{"formula": "subsurface C interstitial at the Si-terminated ZrSi2(021) surface", "case": "c < a < b setting, C coverage 1.6 nm⁻², lowest-energy site at depth 2.58–5.16 Å", "xc": "rev-vdW-DF2", "lowest of the three C normal-mode frequencies in a rigid host [cm-1]": 503, "C vib. freq. (fixed host, 2nd highest of 3 modes) [cm-1]": 594, "C local vibrational mode (LVM) frequency, highest of three, host frozen [cm-1]": 777}
{"formula": "atomic C on the Ni/Si-terminated NiSi(010) surface", "case": "axes b < a < c, 1.7 C atoms/nm², most stable site", "xc": "rev-vdW-DF2", "lowest of the three C normal-mode frequencies in a rigid host [cm-1]": 377, "C vib. freq. (fixed host, 2nd highest of 3 modes) [cm-1]": 484, "C local vibrational mode (LVM) frequency, highest of three, host frozen [cm-1]": 824}
{"formula": "C* on W(100)", "case": "C at 1.2 at./nm², strongest binding site", "xc": "rev-vdW-DF2", "lowest of the three C normal-mode frequencies in a rigid host [cm-1]": 514, "C vib. freq. (fixed host, 2nd highest of 3 modes) [cm-1]": 517, "C local vibrational mode (LVM) frequency, highest of three, host frozen [cm-1]": 566}